Crystal, Space group, Functional, Shear modulus μ [GPa], Elastic modulus (E) [GPa]
Sc3CdC2, P63/mmc, DFT (r2SCAN), 28, 74